Computed values

crystal  symmetry  case  functional  result
orthorhombic C1 Si9  Imm2  [001]–[010] shear strain: +4.5%  Tersoff (force field)  elastic strain energy 9.086 meV atom⁻¹; σ_shear 3.659 GPa
trigonal Hf1 Mo2 N6 Zr3  P-3m1  (11-20)-plane biaxial strain: +1%, cell clamped out of plane  PET-MAD-S 1.6 (machine-learned potential)  elastic strain energy 4.575 meV atom⁻¹; avg. in-plane stress (+ = tension) 6.251 GPa